Calculated properties

alpha-quartz SiO2 (P3221), As on Si's site next to interstitial H, net spin 1 μB at charge +1 and 0 μB at charge 0, in a metastable form at charge +1 by HISS (remark: it has rearranged away from the named sites; one charge is never the lowest (negative U); this method missed its lab check) -> (+/0) donor level above the valence band 2.16 eV, donor ionization energy (+/0) 6.81 eV
Mo on Hf's site in free-standing monolayer 1T-HfS2 by dielectric-dependent range-separated hybrid r2SCAN (remark: such values missed their lab check) -> (2+/+) double donor level above the valence band 0.28 eV, (2+/+) double donor level below the conduction band 2.78 eV, ε(+2/+1) vs. vacuum -7.22 eV, (+/0) donor level above the valence band 0.75 eV, donor ionization energy (+/0) 2.30 eV, ε(+1/0) vs. vacuum -6.74 eV
m-hafnium oxide, As substitutional on Hf (AsHf), total magnetization (μB): 1 for q = -2, 0 for q = -3 by HSE06 (remark: one charge is never the lowest (negative U); the same atoms are lower as another defect) -> (2-/3-) triple acceptor level above the valence band 5.11 eV, (2-/3-) triple acceptor level below the conduction band 0.61 eV
CuAu-I ordered In0.5Ga0.5As (P-4m2), In vacancy defect (VIn), total magnetization (μB): 2 for q = -1, 1 for q = -2 by r²SCAN (remark: one charge would lose its carrier to a band; this method missed its lab check) -> (-/2-) double acceptor level above the valence band 0.36 eV, (-/2-) double acceptor level below the conduction band -0.06 eV
interstitial Mo atom inside a free-standing 2H-MoS2 monolayer at +4% biaxial strain by r2SCAN+rVV10 (remark: such values missed their lab check) -> (+/0) donor level above the valence band -0.04 eV, donor ionization energy (+/0) 0.92 eV, ε(+1/0) vs. vacuum -5.95 eV
rhombohedral antimony telluride, As substitutional on Te (AsTe), 6c site, 3-fold coordinated by antimony, average site–Sb distance 3.00 Å by DD-RSH-CAM + a hydrogenic model with r2SCAN's band mass (remark: an unsure finite-size correction; spin-orbit coupling matters here, and is left out; this method missed its lab check) -> acceptor ionization energy (0/-) 0.00 eV, (0/-) acceptor level below the conduction band 0.28 eV
diamond cubic silicon, native Si interstitial (Si_i), ground-state configuration in each charge state by r²SCAN -> acceptor ionization energy (0/-) 0.75 eV, pressure coefficient of ε(0/-1) − EV -10 meV/GPa, pressure derivative of the (0/-1) level depth below the conduction-band minimum -8 meV/GPa
CuAu-ordered Ga0.5Al0.5As, P substitutional on Al (PAl), atomically ordered alloy by DD-RSH-CAM -> (2+/+) double donor level above the valence band 0.88 eV, (2+/+) double donor level below the conduction band 1.15 eV, (+/0) donor level above the valence band 1.14 eV, donor ionization energy (+/0) 0.89 eV, acceptor ionization energy (0/-) 1.90 eV, (0/-) acceptor level below the conduction band 0.13 eV
monoclinic ZrO2 (P21/c), Mg on Zr's site next to a vacancy of O, in its lowest form at each charge by r²SCAN (remark: not checked against measurements) -> acceptor ionization energy (0/-) 3.54 eV, pressure coefficient of ε(0/-1) − EV 6 meV/GPa, pressure derivative of the (0/-1) level depth below the conduction-band minimum -5 meV/GPa
an extra Sc atom in amorphous Al2O3, mean over cells' lowest sites by r2SCAN+rVV10 on r2SCAN geometries (remark: not checked against measurements; a learned potential made the glass; an electronic state is unsure; charge or spin leaves the guest in some cells) -> (3+/2+) triple donor level above the valence band 3.26 eV
rhombohedral YOF (R-3m), interstitial Ru by r2SCAN with HSE06 band edges (remark: a lower state may be missing; less sure for a partly filled d or f shell; the host's gap may be too narrow) -> (2+/+) double donor level above the valence band 3.94 eV, (2+/+) double donor level below the conduction band 2.70 eV, (+/0) donor level above the valence band 4.59 eV, donor ionization energy (+/0) 2.05 eV, (0/2-) transition level above the valence band 5.52 eV, (0/2-) transition level below the conduction band 1.12 eV
N2-for-Se substitution in a suspended 2H-MoSe2 monolayer by dielectric-dependent range-separated hybrid r2SCAN (remark: the same atoms are lower as another defect; such values missed their lab check) -> (+/0) donor level above the valence band 0.56 eV, donor ionization energy (+/0) 1.88 eV, ε(+1/0) vs. vacuum -5.43 eV, acceptor ionization energy (0/-) 2.10 eV, (0/-) acceptor level below the conduction band 0.33 eV, ε(0/-1) vs. vacuum -3.88 eV